Relaxed structures from a DFT study of a free-standing 0.47 nm thick (110) film of TaN (Fm-3m); 3 atomic layers

They can include metastable forms, forms that only their symmetry keeps from distorting, and reference structures, such as a clean host or a free molecule. Many lattices were held, and may come from another functional.

A film (3 N and 3 Ta atoms), relaxed in PBEsol:
6
Lattice="3.111 0 0 0 4.3996 0 0 0 18.1" pbc="T T F"
N 0 2.2 7.536
Ta 0 0 7.649
N 1.556 0 9.05
Ta 1.556 2.2 9.05
Ta 0 0 10.451
N 0 2.2 10.564

A film (3 N and 3 Ta atoms, spin-polarized), relaxed in r2SCAN:
6
Lattice="3.111 0 0 0 4.3996 0 0 0 18.1" pbc="T T F"
N 0 2.2 7.535
Ta 0 0 7.636
N 1.556 0 9.05
Ta 1.556 2.2 9.05
Ta 0 0 10.464
N 0 2.2 10.565
